First-principles data

Task: estimate the DFT-r2SCAN result for the tungsten interstitial in wurtzite GaN (P6_3mc, No. 186) (net spin 2 μB at charge +2 and 1 μB at charge +1, in a metastable form at charge +2) (remark: such values missed their lab check).
Answer: reorganisation energy λ for q = +2, starting at the q = +1 equilibrium geometry 1.12 eV, Huang–Rhys factor in charge state +2, starting from the geometry of charge state +1 48, effective vibrational quantum ħΩ at charge +2 along the generalized coordinate Q between charge states +2 and +1 21 meV, reorganisation energy λ for q = +1, starting at the q = +2 equilibrium geometry 0.71 eV, Huang–Rhys factor in charge state +1, starting from the geometry of charge state +2 32 and effective vibrational quantum ħΩ at charge +1 along the generalized coordinate Q between charge states +2 and +1 19 meV